Within HSE06-D3(BJ)//r²SCAN+rVV10, the etch step (*Si)2(*SiF)Si• + COF2(g) → (*Si)2(*SiF)SiF + COF(g) (the dangling bond taking F from COF2) on Si(100)-(2×1), with one F on each dimer atom (1.18 nm² cell) (remark: not checked against measurements) is found to have an adsorption energy E_ads prior to reaction, with negative values for exothermic adsorption of -0.36 eV, a reaction energy from the separated reactants to the separated products of -0.25 eV, an energy change from the separated reactants to the products as adsorbed, desorption not included of -0.54 eV and an energy change on desorption of the gaseous product of 0.29 eV.

Within RPBE//r²SCAN+rVV10, the reaction O-SiMe2(NMe2)* + O3 → O-SiMe2(NMeCH2-OOOH)* (oxidant's insertion; following O-H* + SiMe2(NMe2)2 → O-SiMe2(NMe2)* + HNMe2; the grafted Si is bonded to one O of the surface) on hydroxylated (101) surface of α-cristobalite SiO2, 4.9 OH nm⁻², all single silanols (lateral cell area of 1.63 nm²) (remark: not checked against measurements; the surface has already gained unpaired spins) is found to have an E_ads of the unreacted molecule (negative = bound) of -0.09 eV.